Relaxed structures from a DFT study of Au on Sn's site in SnO2 (P42/mnm)

They can include metastable forms, forms that only their symmetry keeps from distorting, and reference structures, such as a clean host or a free molecule. Many lattices were held, and may come from another functional. Learned potentials proposed many of the starting structures, and made any amorphous part.

A supercell with the defect (1 Au, 80 O and 39 Sn atoms, charge -1), relaxed in HSE06:
120
Lattice="9.5191 -4.7596 -6.4013 -4.7596 -9.5191 6.4013 -9.5191 4.7596 -6.4013" pbc="T T T"
O 1.035 -1.058 -10.897
O -1.484 -1.451 -9.573
Sn 0.036 -0.038 -9.58
O -3.284 1.448 -9.616
O 1.533 -3.417 -9.539
O -3.852 -5.687 -8.018
O 3.849 -3.856 -7.976
O -0.926 -3.846 -7.992
Sn -2.392 -2.388 -7.999
Sn 2.389 -2.399 -7.977
O -3.854 -0.927 -8.003
O -5.693 0.939 -8.006
O 0.937 -0.943 -7.944
O -3.328 -8.088 -6.404
O -1.489 -6.243 -6.4
O 3.304 -6.214 -6.401
Sn -4.769 -4.773 -6.41
Sn -0.016 -4.777 -6.395
Sn 4.776 -4.76 -6.396
O -3.31 -3.316 -6.404
O 1.458 -3.324 -6.378
O 6.221 -3.298 -6.415
O -6.223 -1.455 -6.405
O -1.471 -1.464 -6.404
Sn -4.765 0.007 -6.411
Sn 0 0 -6.401
O -8.055 1.453 -6.387
O -3.31 1.468 -6.425
O -5.636 -8.638 -4.787
O -0.933 -8.601 -4.792
O 3.862 -8.56 -4.823
Sn -7.106 -7.171 -4.829
Sn -2.407 -7.169 -4.794
Sn 2.378 -7.138 -4.804
Sn 7.169 -7.117 -4.793
O -3.841 -5.687 -4.806
O 0.914 -5.689 -4.796
O 5.684 -5.679 -4.795
O -0.934 -3.851 -4.804
O -5.675 -3.834 -4.803
O 3.834 -3.835 -4.794
Sn -7.134 -2.379 -4.8
Sn -2.392 -2.386 -4.807
Sn 2.367 -2.379 -4.785
O -8.603 -0.937 -4.799
O -3.845 -0.923 -4.808
O 0.91 -0.918 -4.798
O -5.696 0.894 -4.815
Sn -7.118 2.355 -4.752
O -3.401 1.532 -3.26
Sn 0.003 -9.53 -3.199
Sn 4.751 -9.508 -3.215
O 1.458 -8.062 -3.204
O 6.219 -8.065 -3.208
O -3.307 -8.041 -3.172
O -6.202 -6.227 -3.219
O -1.461 -6.215 -3.205
O 3.294 -6.211 -3.201
Sn -9.512 -4.77 -3.204
Sn -4.751 -4.76 -3.205
Sn -0.008 -4.76 -3.197
Sn 4.753 -4.749 -3.198
O -8.054 -3.308 -3.2
O -3.299 -3.304 -3.197
O 1.442 -3.293 -3.183
O -10.979 -1.454 -3.194
O -6.216 -1.457 -3.197
O -1.453 -1.479 -3.229
Sn -9.511 -0.012 -3.186
Sn -4.761 0.011 -3.202
O -1.358 -11.051 -3.141
Sn 2.359 -11.875 -1.65
O 0.937 -10.413 -1.586
O -5.67 -8.602 -1.604
O -0.915 -8.596 -1.594
O 3.844 -8.583 -1.603
Sn -7.126 -7.141 -1.617
Sn -2.368 -7.134 -1.595
Sn 2.375 -7.14 -1.601
O -8.594 -5.684 -1.607
O -3.825 -5.668 -1.598
O 0.916 -5.686 -1.598
O -10.444 -3.84 -1.607
O -5.673 -3.831 -1.606
O -0.918 -3.833 -1.595
Sn -11.928 -2.403 -1.609
Sn -7.137 -2.381 -1.597
Sn -2.353 -2.351 -1.608
Sn 2.347 -2.348 -1.573
O -8.622 -0.96 -1.579
O -3.826 -0.918 -1.609
O 0.876 -0.882 -1.614
O -1.45 -10.986 0.024
O 3.296 -10.973 -0.014
Sn 0.006 -9.526 0.01
O -3.289 -8.055 0.002
O 1.464 -8.064 0.004
O -10.98 -6.221 0.014
O -6.217 -6.195 -0.024
O -1.45 -6.203 0.003
Sn -9.535 -4.759 -0.006
Sn -4.744 -4.742 -0.007
Sn 0.009 -4.746 0.008
O -8.063 -3.305 -0.001
O -3.271 -3.276 -0.001
O -1.432 -1.431 0.002
Au 0 -0.001 0
O -5.697 -8.576 1.543
O 0.934 -10.458 1.604
O -0.905 -8.592 1.601
Sn -7.148 -7.12 1.576
Sn -2.368 -7.131 1.598
O -8.607 -5.662 1.575
O -3.833 -5.673 1.591
O -0.908 -3.832 1.617
O -6.293 -6.102 3.138
O -1.475 -10.967 3.214
Sn -4.795 -9.482 3.178
O -3.276 -8.068 3.172
O -5.795 -8.462 4.495
